r2SCAN gives Cs2K2ZnP2 (R-3m) (+1.5% (11-20) biaxial strain) an E(ε) − E(0) of 1.653 meV atom⁻¹ and a mean in-plane stress (negative in compression) of 0.445 GPa.
optB88-vdW predicts that InGaSe3 (P21/m) has a conduction-band effective mass of 0.11 m_0.
PBEsol predicts that RbLi2InBr5Cl (P1) has a formation energy from the elements of -1.49 eV/atom.
r2SCAN predicts that Sc3HfZr2Ir6 (C2/m) has a mean interatomic distance between hafnium and its 14 nearest neighbouring atoms of 3.002 Å and a mean interatomic distance between zirconium and its 14 nearest neighbouring atoms of 3.009 Å.
LDA gives Ca4Ga6O13 (I-43m) (remark: doubtful) a hole effective mass (harmonic mean over directions) of 6.569 m_0.
PET-OMat-S (machine-learned potential) gives Zn2SnSe2S2 (C2) a bulk modulus B of 32 GPa.
r2SCAN gives Ba2MgO3 (P-3m1) a mean atomic volume of 16.9 A^3/atom.
B3PW91 gives Mg2SeTe (R-3m) a computed VBM–CBM gap of 1.63 eV.
HSE06 predicts that Hf2V3Pt (R-3m) has a computed VBM–CBM gap of 0.00 eV.
r2SCAN predicts that In2AlGaAs2Sb2 (Pm) (under biaxial strain of +3% in the (001) plane, other dimensions fixed) has an E(ε) − E(0) of 20.08 meV atom⁻¹ and a mean in-plane stress (negative in compression) of 3.416 GPa.
HSE06 predicts that TiTaCr4 (F-43m) (-1% biaxial strain in the (110) plane) has a D(E) averaged from about 0.2 eV below to about 0.2 eV above E_F of 0.397 states/eV per atom, an E(ε) − E(0) of 2.978 meV atom⁻¹ and a mean in-plane stress (negative in compression) of -3.878 GPa.
r2SCAN gives SrCoRuGe2 (I-4m2) a density of 7.089 g/cc, a mean nearest-neighbor separation of 2.564 Å, a unit-cell parameter a of 4.151 Å, a lattice parameter c of 10.68 Å and an average of the 4 shortest interatomic distances from the Co site of 2.381 Å.
SG4 predicts that Pt2Ag3Au3 (Fmmm) has a formation energy from the elements of -0.01 eV/atom.
PET-OMat-S (machine-learned potential) gives Ti3Al2 (R-3m) a G_Hill of 44.02 GPa, an isotropic Young's modulus in the Voigt–Reuss–Hill (VRH) scheme of 116.7 GPa, a c11 of 200.5 GPa, a c12 of 85.26 GPa, a c13 of 55.36 GPa and a c33 of 210.7 GPa.
PBEsol gives Ti6In2N (Fm-3m) (remark: without LO-TO splitting) a top zone-centre optical mode of 524 cm^-1.
SevenNet-0 (machine-learned potential) predicts that Sc2InO (R-3m) (remark: doubtful: it relaxed to a cell whose proportions differ from the given one's by over 8%) has a formation energy from the elements of -1.65 eV/atom.
r2SCAN predicts that Sr2Al3 (Fdd2) has a density of 3.041 g/cc, a mean nearest-neighbor separation of 2.957 Å, a unit-cell parameter a of 10.53 Å, a cell length b of 16.48 Å, a lattice parameter c of 6.452 Å and an average of the 15 shortest interatomic distances from the Sr site of 3.672 Å.
r2SCAN predicts that GeO2 (Ama2) has a computed VBM–CBM gap of 4.37 eV. Experimentally, GeO2 (rutile, P42/mnm) has a band gap of 4.68 eV.
r2SCAN predicts that Zn4Mg2Se4TeS (Cm) has an average of the 4 shortest interatomic distances from the Mg site of 2.567 Å.
CAM-B3LYP predicts that orthorhombic LaTaO4 has a computed smallest direct gap of 8.139 eV.
PBEsol gives MgO2 (Pnnm) a frequency of the highest optical mode at Γ in the computed cell of 922.5 cm^-1.
MS1 gives SrMgSi4 (P6/mmm) a formation energy from the elements of 0.07 eV/atom.
HSE06 gives PdIn2 (I4/mcm) (+0.8% (100) biaxial strain) (remark: without LO-TO splitting) a top zone-centre optical mode of 188 cm^-1.
r2SCAN predicts that Li4CuBr5 (R3m) has a hole effective mass (harmonic mean over directions) of 1.225 m_0.